{"compound": "LaIrGe", "space_group": "Pnma", "method": "r²SCAN", "average QTAIM atomic volume of La [Å³]": 20.5, "average QTAIM atomic volume of Ir [Å³]": 24.2, "average QTAIM atomic volume of Ge [Å³]": 17.6}